Interstitial He in ZrCuSiAs (P4/nmm) was studied in r²SCAN (remark: in a cell of 16 atoms), where its E$_{b}$ of one added He atom equals -2.56 eV and its relaxation volume of one He interstitial equals 12.1 Å3.
Within r²SCAN, interstitial He in Zr$_{9}$Ga$_{2}$C$_{6}$ (C2/m) is found to have an E$_{b}$ of one added He atom of -1.09 eV, a relaxation volume of one He interstitial of 5.7 Å3 and a M$_{tot}$(host cell + one He atom) − M$_{tot}$(host cell) of 0.00 μ_B.
Interstitial He in Sc$_{3}$V$_{6}$C$_{8}$ (R$\bar{3}$c) was studied in r²SCAN, where its E$_{b}$ of one added He atom equals -1.18 eV, its relaxation volume of one He interstitial equals 4.1 Å3 and its M$_{tot}$(host cell + one He atom) − M$_{tot}$(host cell) equals 0.00 μ_B.
Interstitial He in Bi$_{3}$GeVMoO$_{12}$ (Fdd2) was studied in r²SCAN, where its E$_{b}$ of one added He atom equals -0.61 eV, its relaxation volume of one He interstitial equals 5.2 Å3 and its M$_{tot}$(host cell + one He atom) − M$_{tot}$(host cell) equals 0.00 μ_B.
Interstitial He in trivanadium tetrasulfide (P6$_{3}$/m) was studied in r²SCAN, where its E$_{b}$ of one added He atom equals -0.02 eV, its relaxation volume of one He interstitial equals 0.7 Å3 and its M$_{tot}$(host cell + one He atom) − M$_{tot}$(host cell) equals 0.00 μ_B.
Interstitial He in Y$_{6}$Pt$_{7}$Ag (R$\bar{3}$) was studied in MS2 (remark: in a cell of 14 atoms), where its E$_{b}$ of one added He atom equals -2.04 eV and its relaxation volume of one He interstitial equals 7.7 Å3.
Interstitial He in zirconium monosulfide (C2/m) was studied in r²SCAN, where its E$_{b}$ of one added He atom equals -0.63 eV, its relaxation volume of one He interstitial equals 4.5 Å3 and its M$_{tot}$(host cell + one He atom) − M$_{tot}$(host cell) equals 0.00 μ_B.
Interstitial He in Rh$_{3}$GaSb (P4/nmm) was studied in r²SCAN (remark: in a cell of 40 atoms), where its E$_{b}$ of one added He atom equals -1.34 eV and its relaxation volume of one He interstitial equals 3.1 Å3.
Interstitial He in baddeleyite (zirconium(IV) oxide) was studied in r²SCAN, where its E$_{b}$ of one added He atom equals -1.22 eV, its relaxation volume of one He interstitial equals 2.5 Å3 and its M$_{tot}$(host cell + one He atom) − M$_{tot}$(host cell) equals 0.00 μ_B.
Within r²SCAN, interstitial He in Zr$_{2}$CN (R$\bar{3}$m) is found to have an E$_{b}$ of one added He atom of -3.79 eV, a relaxation volume of one He interstitial of 5.3 Å3 and a M$_{tot}$(host cell + one He atom) − M$_{tot}$(host cell) of 0.00 μ_B.
Interstitial He in MgZr$_{8}$Al$_{2}$Pb$_{3}$SnN$_{4}$ (Pm) was studied in r²SCAN, where its E$_{b}$ of one added He atom equals -0.56 eV, its relaxation volume of one He interstitial equals 6.0 Å3 and its M$_{tot}$(host cell + one He atom) − M$_{tot}$(host cell) equals 0.00 μ_B.
Interstitial He in Nb5Ge3 (P63/mcm) was studied in r²SCAN, where its E$_{b}$ of one added He atom equals -1.90 eV, its relaxation volume of one He interstitial equals 3.7 Å3 and its M$_{tot}$(host cell + one He atom) − M$_{tot}$(host cell) equals 0.00 μ_B.
Within r²SCAN, interstitial He in KRh5P3 (P4/nmm) is found to have an E$_{b}$ of one added He atom of -0.28 eV, a relaxation volume of one He interstitial of 8.3 Å3 and a M$_{tot}$(host cell + one He atom) − M$_{tot}$(host cell) of 0.00 μ_B.
Within r²SCAN, interstitial He in KBaHf$_{6}$N$_{9}$ (P312) is found to have an E$_{b}$ of one added He atom of -0.14 eV, a relaxation volume of one He interstitial of 0.7 Å3 and a M$_{tot}$(host cell + one He atom) − M$_{tot}$(host cell) of 0.00 μ_B.
Within r²SCAN, interstitial He in RbAlTaO$_{3}$F$_{3}$ (I2$_{1}$2$_{1}$2$_{1}$) (remark: in a cell of 18 atoms) is found to have an E$_{b}$ of one added He atom of -0.25 eV and a relaxation volume of one He interstitial of 3.6 Å3.
Within r²SCAN, interstitial He in Ba2Sc2O5 (Ima2) is found to have an E$_{b}$ of one added He atom of -0.30 eV, a relaxation volume of one He interstitial of 1.5 Å3 and a M$_{tot}$(host cell + one He atom) − M$_{tot}$(host cell) of 0.00 μ_B.
Interstitial He in Zr5Si2P2 (Cmce) was studied in r²SCAN, where its E$_{b}$ of one added He atom equals -2.25 eV, its relaxation volume of one He interstitial equals 5.5 Å3 and its M$_{tot}$(host cell + one He atom) − M$_{tot}$(host cell) equals 0.00 μ_B.
Within r²SCAN, interstitial He in Ti5Ga3 (P63/mcm) is found to have an E$_{b}$ of one added He atom of -1.97 eV, a relaxation volume of one He interstitial of 6.6 Å3 and a M$_{tot}$(host cell + one He atom) − M$_{tot}$(host cell) of -1.64 μ_B.
Interstitial He in MgSnN2 (P41212) was studied in r²SCAN (remark: in a cell of 16 atoms), where its E$_{b}$ of one added He atom equals -1.14 eV and its relaxation volume of one He interstitial equals 3.2 Å3.
Within r²SCAN, interstitial He in Hf$_{2}$AuC (Cmcm) is found to have an E$_{b}$ of one added He atom of -2.24 eV, a relaxation volume of one He interstitial of 5.8 Å3 and a M$_{tot}$(host cell + one He atom) − M$_{tot}$(host cell) of 0.00 μ_B.
Within r²SCAN, interstitial He in Sc6Zr2WC8 (P-31m) (remark: in a cell of 17 atoms) is found to have an E$_{b}$ of one added He atom of -0.49 eV and a relaxation volume of one He interstitial of 1.1 Å3.
Within r²SCAN, interstitial He in trirutile-type magnesium ditantalate (remark: in a cell of 18 atoms) is found to have an E$_{b}$ of one added He atom of -1.41 eV and a relaxation volume of one He interstitial of 2.4 Å3.
Interstitial He in ZrNiAsP (P4/nmm) was studied in r²SCAN (remark: in a cell of 16 atoms), where its E$_{b}$ of one added He atom equals -2.38 eV and its relaxation volume of one He interstitial equals 7.4 Å3.
Within r²SCAN, interstitial He in Pb(CO$_{3}$)$_{2}$ (P2$_{1}$/c) is found to have an E$_{b}$ of one added He atom of -0.32 eV, a relaxation volume of one He interstitial of 12.7 Å3 and a M$_{tot}$(host cell + one He atom) − M$_{tot}$(host cell) of 0.00 μ_B.
Within r²SCAN, interstitial He in RbZr$_{2}$Ir$_{3}$Pd$_{2}$Al$_{2}$As$_{2}$ (P$\bar{3}$m1) (remark: in a cell of 36 atoms) is found to have an E$_{b}$ of one added He atom of -0.47 eV and a relaxation volume of one He interstitial of 5.9 Å3.
Interstitial He in LuNb$_{3}$O$_{6}$ (R$\bar{3}$) was studied in r²SCAN (remark: in a cell of 20 atoms), where its E$_{b}$ of one added He atom equals -0.01 eV and its relaxation volume of one He interstitial equals 0.2 Å3.
Interstitial He in NaTi$_{5}$O$_{3}$ (P$\bar{3}$m1) was studied in r²SCAN, where its E$_{b}$ of one added He atom equals -1.19 eV, its relaxation volume of one He interstitial equals 6.3 Å3 and its M$_{tot}$(host cell + one He atom) − M$_{tot}$(host cell) equals 0.00 μ_B.
Interstitial He in BaPd2Pt6HgSi8 (P1) was studied in GGA-PBEsol (remark: with one Ba atom pushed out of its site), where its E$_{b}$ of one added He atom equals -0.17 eV and its relaxation volume of one He interstitial equals 0.7 Å3.
Interstitial He in Sc$_{4}$P$_{3}$ (R$\bar{3}$m) was studied in r²SCAN, where its E$_{b}$ of one added He atom equals -1.49 eV, its relaxation volume of one He interstitial equals 9.2 Å3 and its M$_{tot}$(host cell + one He atom) − M$_{tot}$(host cell) equals 0.00 μ_B.
Interstitial He in Sc$_{2}$Hf$_{7}$N$_{10}$ (C2/m) was studied in r²SCAN (remark: in a cell of 38 atoms), where its E$_{b}$ of one added He atom equals -0.74 eV and its relaxation volume of one He interstitial equals 1.5 Å3.
Within r²SCAN, interstitial He in Sr$_{3}$Pd$_{4}$H$_{12}$ (Im$\bar{3}$m) is found to have an E$_{b}$ of one added He atom of -0.17 eV, a relaxation volume of one He interstitial of 1.2 Å3 and a M$_{tot}$(host cell + one He atom) − M$_{tot}$(host cell) of 0.00 μ_B.
Interstitial He in Pd$_{8}$Al$_{11}$ (P3m1) was studied in r²SCAN (remark: in a cell of 19 atoms), where its E$_{b}$ of one added He atom equals -1.17 eV and its relaxation volume of one He interstitial equals 4.2 Å3.